First-principles data

Crystal; Symmetry; Case; Theory; Result; experimental value
FeMn₄GeB₂; I4/mcm, tetragonal; -; DFT (r2SCAN); bulk elastic modulus 154 GPa; -
Pd₂Si (palladium silicide); I4/mmm, tetragonal; -; DFT (r2SCAN); "theoretical density 8.71 g cm⁻³; cohesive energy 4.91 eV/atom; density of states at the Fermi level 0.357 per eV per atom"; Pd2Si (hexagonal, large cell, P-62m): density = 9.46 g/cm³
rock-salt MnN; Fm-3m; (100) surface; RPBE; "RPBE adsorption energy of H 0.07 eV; E_ads of OH (RPBE) 0.49 eV; RPBE adsorption energy difference ΔE_H − ΔE_OH -0.43 eV"; -
Ca3Mg4Si4; Immm; -; DFT (r2SCAN); "theoretical density 2.27 g cm⁻³; energy above the lowest-energy combination of other phases 16 meV/atom; cohesive energy 3.31 eV/atom; density of states at the Fermi level 0.11 per eV per atom"; -